Computed values

PBEsol ΔSCF on HSE06+D3(BJ) geometries gives an O atom (bonded to 4 Hf at 2.13 to 2.35 Å; 2.1 Å from the defect's centre; 6.3 Å into the amorphous HfO2 from the interface) at an O vacancy (charge +2; 4.2 Å into the amorphous HfO2 from the interface) in a stack of non-crystalline HfO$_2$ on top of a single WSe$_2$ monolayer (remark: atoms' shifts narrowly missed their lab check; one small model of the interface; atoms move off their sites) an O 1s binding energy shift with respect to the same atom without the defect of 0.52 eV, an O 1s chemical shift due to initial-state effects, relative to the same atom in the defect-free system of 0.60 eV and a final-state component of the O 1s CLS vs. the same atom in the defect-free cell of -0.08 eV.
DFT-HSE06 predicts that substitutional Sb on the Sn site complexed with substitutional Zn on the Sn site in rutile tin dioxide [#136] (charge 0, spin 1/2, about Cs symmetry, nucleus: Sn with 6 O at 2.02 to 2.10 Å, 4.8 Å from the atom with the most spin, mean of 2 alike) (remark: the isotropic part lacks core polarization) has an a$_{iso}$(¹¹⁹Sn) of 12.6 MHz and an anisotropic ¹¹⁹Sn hyperfine coupling constant b (A∥ = a + 2b) of -0.86 MHz.
DD-PBE0 on HSE06 geometries gives substitutional Ca on the Ga site complexed with a Ga monovacancy in beta-gallium oxide [#12] (charge -1, spin 1/2, on the Ga site with 4 O at a mean 1.84 Å and the Ga site with 6 O at a mean 2.00 Å, about C1 symmetry, nucleus: Ga with 4 O at 1.80 to 1.97 Å, 2.71 Å from the atom with the most spin) (remark: the isotropic part lacks core polarization) an isotropic hf interaction constant a of ⁶⁹Ga of -43.0 MHz and an axial hyperfine coupling constant b of ⁶⁹Ga (with A∥ = a + 2b) of -1.58 MHz.
optB88-vdW//rev-vdW-DF2 gives the dissociation of Si(CH$_3$)$_3$(OC(CH$_3$)(CHC(CH$_3$)(O)))* into acac* and Si(CH$_3$)$_3$* on the Pt(111) surface (acac: acetylacetonate) (remark: not checked against measurements) a ΔE of reaction with adsorbates at infinite separation of 0.10 eV.
DFT-r2SCAN predicts that an O atom (bonded to 1 Ga and 2 Zn; 2.90 Å from the defect) at an O vacancy (charge 0; the missing O was bonded to 1 Ga and 2 Zn; nearest metals Ga at 1.5 Å, Zn at 1.8 Å, Zn at 2.1 Å, Ga at 2.8 Å and Ga at 3.3 Å) in amorphous gallium zinc oxide with an atomic Ga:Zn ratio of 1:1 (remark: such values missed their lab check; a learned potential made the glass; the sign means little, as η is near 1) has a ¹⁷O quadrupolar coupling constant C_Q of 5.20 MHz and a quadrupolar asymmetry parameter η$_Q$ of 0.91.
LAK on r2SCAN geometries gives an O vacancy holding one H (charge 0; as H on metal; the missing O was bonded to 3 In; nearest metals In at 2.2 Å, In at 2.3 Å, In at 2.4 Å, Zn at 3.2 Å and In at 3.7 Å) in amorphous InGaZnO4 of low density (4.75 g/cm³) (remark: not checked against measurements; a learned potential made the glass; it may ionize in a larger cell; this form is never the stable one in HSE06) a standard deviation of the complete electron paramagnetic resonance line shape from hyperfine coupling to indium, gallium and hydrogen nuclei of 42.8 mT, a square root of the second central moment of the full EPR spectrum due to In, Ga and H hyperfine interactions without the nucleus contributing most of 19.7 mT and a fractional spin participation ratio in a supercell of approximately 170 atoms of 0.033.
HSE06 on r2SCAN geometries gives Ga substituting for Si at the Si core of a 30° Shockley partial in silicon carbide (SiC) [#216] (Burgers vector 1/6⟨112⟩, line along ⟨110⟩, glide plane (111), core structure: glide set, with its core atoms paired along the line, one defect per 12.3 Å of line) (remark: the same calculation in r2SCAN missed its lab check in Si) a segregation energy from the bulk (charge state -1) to the dislocation core (charge state +1), Fermi level at mid-gap, sign chosen so that positive means attraction of 1.23 eV and a segregation energy to the dislocation for charge state -1, sign chosen so that positive means attraction of 0.44 eV.
r2SCAN+rVV10 gives a dangling bond of N3≡Ga• type near the SiO$_2$ interface with both polar faces of Al$_{0.25}$Ga$_{0.75}$N (0.6 Å into the Al0.25Ga0.75N from interface 1, the metal face, (0001), of Al0.25Ga0.75N against SiO2, total charge 0, reaction: Ga• + H2O → Ga-OH + H) (remark: one path at one site in one model; the released atom ends up bonded, not free; the products have a lower arrangement; not checked against measurements) an E$_{FS}$ − E(DB⁰) − E(H$_2$O, gas) of -0.89 eV.
HSE06 ΔSCF on r2SCAN+rVV10 geometries gives an O atom (bonded to C and Si; one of 2 alike) of intact adsorbed (3-aminopropyl)triethoxysilane on a-Al$_2$O$_3$ (7.2 OH/nm²) (surface coverage 0.45 nm⁻²) (remark: not checked against measurements; one small patch, and a learned potential made the glass; the surface is metastable, as it has a lower form) a core-level O 1s binding-energy shift (relative to O bonded to C and Si in gaseous APTES) of 0.01 eV.
DFT-HSE06 predicts that Ga on Al's site near the interface of amorphous Al2O3 on amorphous In3GaZn2O8 (1.2 Å into the amorphous Al2O3 from interface 2, at a site bonded to 4 O, Fermi level at the VBM of amorphous In3GaZn2O8, against α-Ga and fcc Al) (remark: one site in one model; a hybrid's energy for a metal is a doubtful reference; not checked against measurements) has a formation energy (q = 0) of 2.83 eV.
r2SCAN-D4//ωB97X-D3(BJ) predicts that the gas-phase reaction Rh(NH$_2$)F$_5$ + NH$_3$ → Rh(NH$_2$)$_2$F$_4$ + HF (remark: the same calculation in ωB97M-V missed its lab check on activation energies; spin-contaminated) has a Δ‡H at 298 K (doublet PES, referenced to separated reactants) of -7.6 kJ/mol.
PBEsol ΔSCF on r2SCAN+rVV10 geometries gives an Al atom (bonded to O and 2 C, and to F of the surface) of intact adsorbed AlMe2(OiPr) on fluorinated monoclinic HfO2(-111), with 18.3 F per nm² (coverage 0.76 per nm²) (remark: its lab check passed, but had no case like this; the surface is metastable, as it has a lower form; its calibration, in a metal, may not carry over; a bond of the surface opens) an Al 2p3/2 BE (vs. E$_{vac}$ of the adsorbate-free surface, one-point calibration to experiment) of 80.11 eV.
G0W0@ωB97X-D3(BJ)//ωB97X-D3(BJ) predicts that gaseous NbF4 (name: niobium tetrafluoride) (remark: not checked against measurements) has a binding energy of occupied level 7, counted from the highest, with levels of like energy grouped of 36.2 eV and a binding energy of occupied level 8, counted from the highest, with levels of like energy grouped of 36.9 eV.
DD-PBE0 on HSE06 geometries predicts that Al on Zr's site next to Ta on Hf's site in HfZrO4 [Pc] (polar orthorhombic phase, Hf and Zr in alternate (001) planes, charge -1, spin 1/2, about C1 symmetry, nucleus: Zr with 7 O at 2.05 to 2.31 Å, 3.43 Å from the atom with the most spin) has a N↑ − N↓ in the atom's Voronoi cell of 0.007 electrons.
DFT-r2SCAN gives an extra Sc atom in organosilicate glass (SiCOH) with one methyl group to each Si (charge +1, mean over cells) (remark: the glass is a bond-switching model) a Bader charge of scandium (Sc) at the beginning of the diffusion hop of 2.07 e, a total magnetic moment in the initial state of migration of 0.0 Bohr magnetons, a NN distance of Sc (initial state, IS, of the migration path) of 1.89 angstrom and a distortion energy of the amorphous matrix in the initial state of migration of 9.65 eV.
G0W0@ωB97X-D3(BJ)//ωB97X-D3(BJ) predicts that gaseous nPrCOOH (name: butyric acid) has a binding energy of occupied level 1, counted from the highest, with levels of like energy grouped of 10.9 eV, a binding energy of occupied level 2, counted from the highest, with levels of like energy grouped of 12.1 eV, a binding energy of occupied level 3, counted from the highest, with levels of like energy grouped of 12.5 eV, a binding energy of occupied level 4, counted from the highest, with levels of like energy grouped of 12.6 eV, a binding energy of occupied level 5, counted from the highest, with levels of like energy grouped of 14.1 eV and a binding energy of occupied level 6, counted from the highest, with levels of like energy grouped of 14.3 eV.
LC-ωPBE-D3(BJ)/SMD//B3LYP-D4 predicts that attack by H₂O₂, with retention of its O–O bond, that ruptures the Nb–O bond of a NbO(OH)₂-ONbO(OH)₂ cluster representing Nb₂O₅ in aqueous medium (3 additional explicit water molecules, 1 M etchant, pathway in which the metal first binds the incoming group) (remark: this method missed its lab check; another path, with a much lower barrier, may be taken instead; rough, as its top isn't a saddle; the metal has fewer neighbors than in many solids, so may react far more easily than its film; the metal may hold too few waters; ωB97M-V's barriers on metals are below measured ones; forms with a further bridge, which can be much lower, were left out) has a Gibbs free energy barrier at 25 °C (largest rise from the reactants or any preceding minimum) of 37.0 kJ/mol and a log10 k (Eyring, per bond, k in s⁻¹, 25 °C, 1 M etchant) of 6.3.
PBEsol ΔSCF on r2SCAN+rVV10 geometries predicts that an O atom (in CH3O; bonded to C, and to 2 In of the surface) of the adsorbed product of the step OH* + MeOH → OMe* + H2O on OH-terminated bixbyite In$_2$O$_3$(111) with a bridging OH density of 3.4 nm⁻² (surface coverage 0.56 nm⁻²) (remark: not checked against measurements; the product may have lower forms) has an O 1s XPS chemical shift referenced to gaseous methanol (O bonded to H and C) of -4.01 eV.
DFT-r2SCAN predicts that a Zn atom (bonded to 5 O; 3.43 Å from the defect) at an O vacancy (charge +2; the missing O was bonded to 3 In; nearest metals In at 1.9 Å, In at 2.2 Å, In at 2.5 Å, In at 3.0 Å and In at 3.2 Å) in amorphous indium zinc oxide with an atomic In:Zn ratio of 2:1 (remark: such values missed their lab check; a learned potential made the glass) has a ⁶⁷Zn NMR quadrupolar coupling parameter C_Q of 26.4 MHz and a quadrupolar asymmetry parameter η$_Q$ of 0.27.
rev-vdW-DF2 gives the reaction Ti(N(CH3)2)2Cl2* + H* → Ti(N(CH3)2)2Cl* + HCl* on Al-terminated Al3Ti(110) precovered with 17.1 H per nm² (1.4 nm² cell) (remark: this method missed its lab check on clean surfaces' barriers; the layer rearranges into a higher form than its reference, and a lower one may exist; the search may have missed a lower arrangement of the layer; only an estimate, as no saddle converged) a transition-state energy relative to the separately adsorbed reactants of 2.28 eV and a TS energy shift, covered minus clean surface, gas-referenced of 1.36 eV.
PBEsol on r2SCAN geometries gives Na on Re's site in Re [P63/mmc] (remark: not checked against measurements) a solution energy of Na relative to bulk Na of 4.25 eV.
r2SCAN with half a core hole gives an O atom (neighbours Ga at 2.02 Å (which has 5 O), In at 2.11 Å (4 O), In at 2.14 Å (5 O); 2.54 Å from the defect) at an O vacancy (charge 0; the missing O was bonded to 2 In and 2 Ga; nearest metals Ga at 1.6 Å, In at 2.0 Å, In at 2.2 Å, Ga at 2.2 Å and Zn at 3.5 Å) in amorphous indium gallium zinc oxide with an atomic ratio of In:Ga:Zn = 2:3:1 (remark: such values missed their lab check; a learned potential made the glass) a chemical shift of the O K absorption edge onset vs. the same atom with the defect absent of -0.33 eV and a centre-of-gravity shift of the O K-edge absorption spectrum with respect to the same atom in the defect-free cell of -0.10 eV.
ωB97M-V/SMD//B3LYP-D4 predicts that the Si-Si bond rupture of Si(OH)F-Si under attack by HF (with H$_3$O⁺) in aqueous solution, on an edge of a ten-atom cage of silicon with H caps, as on a (100) face (cluster model) (second alternative pathway (not the lowest found), associative, +3 explicit H2O, 1 M etchant preassociated) (remark: this method missed its lab check) has a Gibbs free energy barrier at 25 °C (largest rise from the reactants or any preceding minimum) of 85.1 kJ/mol.
r2SCAN+rVV10//rev-vdW-DF2 predicts that adsorbed Mo[N(CH$_3$)$_2$]4 on the silicon-terminated (110) surface of Mo$_5$Si$_3$ (remark: the same calculation in rev-vdW-DF2 missed its lab check; some starts fell apart, so it may be short-lived) has an adsorption energy ΔE$_{ads}$ (exothermic negative) of -2.72 eV and a formation energy ΔE$_f$ with respect to solid molybdenum and gaseous CH$_4$, NH$_3$ and H$_2$ of 7.51 eV.